{"compound": "monoclinic ZrTi2Sn2S10", "space_group": "#12", "system": "atomically thin sheet, 2L", "method": "rVV10", "cleavage energy [J/m2]": 0.38}
{"compound": "tetragonal YFe4As2(100) surface", "space_group": "#136", "system": "10.7 Å thin film", "method": "DFT-r2SCAN", "density of states N(E) averaged over approximately EF ± 0.2 eV [states/eV per atom]": 0.529, "DOS spin polarization near EF [%]": -44.86, "largest on-site spin moment [μB]": 3.047}
{"compound": "tetragonal Fe4CoPd2Ni(110) surface", "space_group": "#99", "system": "3.7 Å thin film", "method": "DFT-r2SCAN", "calculated electronic band gap [eV]": 0.00}
{"compound": "orthorhombic Mg10LaPd2", "space_group": "#69", "method": "DFT-r2SCAN", "density of states N(E) averaged over approximately EF ± 0.4 eV [states/eV per atom]": 0.495}
{"compound": "triclinic TaNb2Si5Ge", "space_group": "#1", "method": "DFT-r2SCAN", "atomic volume [Å3/atom]": 14.8}
{"compound": "tetragonal MgLaPd2Zn", "space_group": "#119", "method": "PET-OMat-S (machine-learned potential)", "shear modulus (VRH average) [GPa]": 14.50, "E_Hill [GPa]": 40.83, "elastic stiffness c11 [GPa]": 81.45, "elastic stiffness c12 [GPa]": 67.05, "elastic stiffness c13 [GPa]": 67.08, "elastic stiffness c33 [GPa]": 106.2}
{"compound": "monoclinic Mg2Pb5S7", "space_group": "#12", "method": "r2SCANh", "calculated width of the largest electronic gap close to EF [eV]": 0.764, "calculated occupied-unoccupied gap [eV]": 0.764}
{"compound": "IrNi3", "space_group": "P4/mmm", "system": "(110) surface, 9.2 Å film", "method": "DFT (LDA)", "work function Φ [eV]": 4.99}
{"compound": "OsO2Cl2", "space_group": "I4/mmm", "system": "sheet, 2 layers", "method": "rVV10", "remark": "doubtful: the cells may be in different spin or electronic states, so their differences needn't come from the stated change", "magnetic moment [μB/atom]": 0.00}
{"compound": "tetragonal ScSi2NbO8", "space_group": "#82", "system": "neutral fluorine at an interstitial site (F_i), 48-site supercell", "method": "DFT-r2SCAN", "calculated width of the largest electronic gap close to EF [eV]": 1.907, "calculated occupied-unoccupied gap [eV]": 0.891}
{"compound": "tetragonal Mg2AuAg", "space_group": "#123", "system": "neutral nitrogen at an interstitial site (N_i), 32-site supercell", "method": "DFT-r2SCAN", "density of states N(E) averaged over approximately EF ± 0.4 eV [states/eV per atom]": 0.278}
{"compound": "tetragonal Pb4MgTe2SSe2", "space_group": "#107", "method": "r2SCANh", "remark": "doubtful: it includes the strain energy of another functional's geometry", "mixing energy relative to Pb4MgS3Se2 and Pb4MgTe3Se2 in the I4mm structure [meV atom⁻¹]": 36.96}
{"compound": "Hf2CoCu3Al2", "space_group": "P3m1", "system": "neutral Al vacancy (next to 3 Co and 3 Cu), 32-atom cell, from the pure elements", "method": "DFT-HSE06", "remark": "doubtful: it includes the strain energy of another functional's geometry", "E_form [eV]": 3.62}
{"compound": "tetragonal Sc5Au4In", "space_group": "#123", "system": "neutral vacant scandium site (VSc) (site 1 of 3), 40-site supercell", "method": "DFT-r2SCAN", "density of states N(E) averaged over approximately EF ± 0.4 eV [states/eV per atom]": 0.725}
{"compound": "rhombohedral Ca2MnI6", "space_group": "#148", "system": "atomically thin sheet, 2L", "method": "PBEsol+DMFT", "largest screened d-shell local moment in the paramagnetic phase [μB]": 4.875, "largest instantaneous d-shell magnetic moment [μB]": 4.887}
{"compound": "orthorhombic Pd2Ni3GeSi3", "space_group": "#38", "system": "neutral vacant germanium site (VGe), 36-site supercell", "method": "DFT-PBEsol", "density of states N(E) averaged over approximately EF ± 0.4 eV [states/eV per atom]": 0.374}
{"compound": "Y2MnGa3", "space_group": "P63/mmc", "method": "DFT-HSE06", "elastic stiffness c13 [GPa]": 36.38, "elastic stiffness c33 [GPa]": 158.4, "elastic stiffness c44 [GPa]": 49.42, "largest on-site spin moment [μB]": 4.292, "νH": 0.216}
{"compound": "rhombohedral GeAs2Te4", "space_group": "#166", "system": "bismuth substituting for arsenic (BiAs), dopant: Bi, 25%", "method": "r2SCAN+rVV10", "a-axis length [Å]": 4.146, "lattice constant c [Å]": 40.65, "average nearest-neighbor distance at the 6-coordinate dopant site [Å]": 3.126, "relative change in volume per atom [%]": 3.915}
{"compound": "Ni2Sn3", "space_group": "R-3c", "method": "DFT-r2SCAN", "atomic volume [Å3/atom]": 19.5}
{"compound": "orthorhombic BeHgZnS3(100) surface", "space_group": "#44", "system": "3.7 Å thin film", "method": "DFT-HSE06", "avg. NN distance rNN [Å]": 2.166, "slab thickness between the outermost nuclei [Å]": 3.855, "shortest interatomic distance [Å]": 1.992}
{"compound": "monoclinic TaNb5Mo6", "space_group": "#12", "system": "titanium substituting for niobium (TiNb) (site 3 of 3), 1 of 10 replaced", "method": "SG4", "density of states N(E) averaged over approximately EF ± 0.4 eV [states/eV per atom]": 0.815}
{"compound": "tetragonal ScCo4Sn2Ge4(001) surface", "space_group": "#121", "system": "4.1 Å thin film", "method": "PET-OMat-S (machine-learned potential)", "surface energy [J/m2]": 1.33}
{"compound": "hexagonal Ti3Ir2Zn3(10-10) surface", "space_group": "#189", "system": "6.0 Å thin film", "method": "DFT-r2SCAN", "calculated electronic band gap [eV]": 0.00}
{"compound": "monoclinic Ga6AlInSe4S4", "space_group": "#8", "method": "rev-vdW-DF2", "mean separation ⟨d⟩ between aluminum and its 4 closest neighbors [Å]": 2.369, "mean separation ⟨d⟩ between indium and its 4 closest neighbors [Å]": 2.563}
{"compound": "NbO2I", "system": "bromine substituting for iodine (BrI) in a sheet, dopant: Br, 12.5%", "method": "DFT-PBEsol", "remark": "doubtful", "electron affinity (EA) [eV]": 4.99}
{"compound": "orthorhombic YScO3", "space_group": "#62", "system": "lanthanum substituting for scandium (LaSc), 1 of 8 replaced", "method": "DFT-r2SCAN", "a-axis length [Å]": 5.762, "b-axis lattice constant [Å]": 8.082, "lattice constant c [Å]": 5.463, "average nearest-neighbor distance at the 6-coordinate dopant site [Å]": 2.327, "relative change in volume per atom [%]": 3.843}
{"compound": "tetragonal TiVGe", "space_group": "#139", "system": "neutral vacant germanium site (Va_Ge), 30-site supercell, all Δμ = 0 relative to the elemental phases", "method": "SevenNet-l3i5 (machine-learned potential)", "E_form [eV]": 3.24}
{"compound": "triclinic CoIrSb2O8", "space_group": "#2", "method": "PBEsol+DMFT", "calculated electronic band gap [eV]": 0.00}
{"compound": "CrAl4", "system": "slab cut parallel to the (101) plane, film thickness ca. 12 Å, Miller indices {215} in the underlying tetragonal lattice, In substitution at the outermost Al positions", "method": "rMS-RPBEl", "density of states N(E) averaged over approximately EF ± 0.2 eV [states/eV per atom]": 0.485, "DOS spin polarization near EF [%]": -13.13, "largest on-site spin moment [μB]": 2.909}
{"compound": "rhombohedral Li2PbF6", "space_group": "#146", "system": "nickel substituting for lithium (NiLi) (site 1 of 2), 1 of 8 replaced", "method": "WC", "remark": "doubtful: the moment doesn't fit the electron count, so bands are partly filled on this k-mesh", "cell spin magnetic moment [μB]": 1.593, "largest on-site spin moment [μB]": 1.619}
{"compound": "cubic Ca8PN4", "space_group": "#216", "system": "carbon substituting for nitrogen (CN), dopant: C, 25%", "method": "DFT-HSE06", "remark": "doubtful: the average over energy may be far from the value at the Fermi level itself, and can even change the other way", "density of states N(E) averaged over approximately EF ± 0.4 eV [states/eV per atom]": 0.403}
{"compound": "tetragonal Fe4CoAl", "space_group": "#123", "method": "PET-OMat-S (machine-learned potential)", "heat of formation [eV/atom]": -0.13}